Computed values

DFT-r2SCAN predicts that Ti4Mn3Cu (P4/mmm) has a plasma frequency ωp of 3.69 eV, a root mean square (RMS) electron velocity on the Fermi surface of 2.95 ×10⁵ m/s, a ρ·λ of 11.7 ×10⁻¹⁶ Ω m², a lowest plasma frequency ωp of 3.36 eV, a maximum plasma energy ħω_p of 3.85 eV and a resistivity–mean free path product along the best axis of 10.4 ×10⁻¹⁶ Ω m².
DFT-r2SCAN predicts that La2Ag5Ga3 (Ibam) has a plasma frequency ωp of 3.24 eV, a root mean square (RMS) electron velocity on the Fermi surface of 3.70 ×10⁵ m/s, a ρ·λ of 19.2 ×10⁻¹⁶ Ω m², a lowest plasma frequency ωp of 3.05 eV, a maximum plasma energy ħω_p of 3.57 eV and a resistivity–mean free path product along the best axis of 15.7 ×10⁻¹⁶ Ω m².
DFT-r2SCAN predicts that Ag5PdSe5 (C2/m) has a plasma frequency ωp of 4.00 eV, a root mean square (RMS) electron velocity on the Fermi surface of 6.13 ×10⁵ m/s, a ρ·λ of 19.7 ×10⁻¹⁶ Ω m², a lowest plasma frequency ωp of 2.90 eV, a maximum plasma energy ħω_p of 5.17 eV and a resistivity–mean free path product along the best axis of 12.9 ×10⁻¹⁶ Ω m².
DFT-r2SCAN gives BaNiSi3 (Cmcm) a plasma frequency ωp of 4.13 eV, a root mean square (RMS) electron velocity on the Fermi surface of 5.58 ×10⁵ m/s, a ρ·λ of 18.2 ×10⁻¹⁶ Ω m², a lowest plasma frequency ωp of 2.87 eV, a maximum plasma energy ħω_p of 4.72 eV and a resistivity–mean free path product along the best axis of 14.0 ×10⁻¹⁶ Ω m².
DFT-r2SCAN gives Y4PtAg3 (P4/mmm) a plasma frequency ωp of 5.05 eV, a root mean square (RMS) electron velocity on the Fermi surface of 6.10 ×10⁵ m/s, a ρ·λ of 12.3 ×10⁻¹⁶ Ω m², a lowest plasma frequency ωp of 4.97 eV, a maximum plasma energy ħω_p of 5.09 eV and a resistivity–mean free path product along the best axis of 11.5 ×10⁻¹⁶ Ω m².
r2SCAN+rVV10 predicts that SrIn2As (Amm2) has a plasma frequency ωp of 4.36 eV, a root mean square (RMS) electron velocity on the Fermi surface of 8.04 ×10⁵ m/s, a ρ·λ of 21.6 ×10⁻¹⁶ Ω m², a lowest plasma frequency ωp of 3.29 eV, a maximum plasma energy ħω_p of 5.22 eV and a resistivity–mean free path product along the best axis of 16.1 ×10⁻¹⁶ Ω m².
DFT-r2SCAN gives La2PdAu3Ga4 (P-4m2) a plasma frequency ωp of 4.15 eV, a root mean square (RMS) electron velocity on the Fermi surface of 5.20 ×10⁵ m/s, a ρ·λ of 15.6 ×10⁻¹⁶ Ω m², a lowest plasma frequency ωp of 2.02 eV, a maximum plasma energy ħω_p of 4.88 eV and a resistivity–mean free path product along the best axis of 11.4 ×10⁻¹⁶ Ω m².
DFT-r2SCAN predicts that Ni2Ge (P6_3/mmc) has a plasma frequency ωp of 5.26 eV, a root mean square (RMS) electron velocity on the Fermi surface of 4.47 ×10⁵ m/s, a ρ·λ of 8.53 ×10⁻¹⁶ Ω m², a lowest plasma frequency ωp of 4.18 eV, a maximum plasma energy ħω_p of 5.72 eV and a resistivity–mean free path product along the best axis of 7.48 ×10⁻¹⁶ Ω m².
DFT-r2SCAN predicts that Rh4Al21 (Cmce) has a plasma frequency ωp of 2.20 eV, a root mean square (RMS) electron velocity on the Fermi surface of 3.81 ×10⁵ m/s, a ρ·λ of 42.5 ×10⁻¹⁶ Ω m², a lowest plasma frequency ωp of 1.04 eV, a maximum plasma energy ħω_p of 2.65 eV and a resistivity–mean free path product along the best axis of 30.1 ×10⁻¹⁶ Ω m².
DFT-r2SCAN gives CeZnIn (P6_3/mmc) a plasma frequency ωp of 1.80 eV, a root mean square (RMS) electron velocity on the Fermi surface of 2.91 ×10⁵ m/s, a ρ·λ of 51.0 ×10⁻¹⁶ Ω m², a lowest plasma frequency ωp of 1.62 eV, a maximum plasma energy ħω_p of 1.88 eV and a resistivity–mean free path product along the best axis of 50.2 ×10⁻¹⁶ Ω m².
DFT-r2SCAN gives MgHf3In4 (Pmna) a plasma frequency ωp of 2.44 eV, a root mean square (RMS) electron velocity on the Fermi surface of 3.16 ×10⁵ m/s, a ρ·λ of 28.2 ×10⁻¹⁶ Ω m², a lowest plasma frequency ωp of 2.20 eV, a maximum plasma energy ħω_p of 2.82 eV and a resistivity–mean free path product along the best axis of 22.2 ×10⁻¹⁶ Ω m².
DFT-r2SCAN predicts that CaZr2Rh3 (P4/mmm) has a plasma frequency ωp of 4.22 eV, a root mean square (RMS) electron velocity on the Fermi surface of 5.06 ×10⁵ m/s, a ρ·λ of 15.2 ×10⁻¹⁶ Ω m², a lowest plasma frequency ωp of 3.64 eV, a maximum plasma energy ħω_p of 5.19 eV and a resistivity–mean free path product along the best axis of 11.2 ×10⁻¹⁶ Ω m².